According to PBEsol, PtS in P42/mmc (+1.5% shear strain between [110] and [001]) has an energy relative to the unstrained structure of 0.366 meV per atom and a stress in shear of 0.427 GPa.

At the PET-OMAD-S (machine-learned potential) level, Ga2CS in I-42d (-2.4% (100) biaxial strain) shows an energy relative to the unstrained structure of 10.79 meV per atom and a mean in-plane stress σ_∥ (positive = tensile) of -4.662 GPa.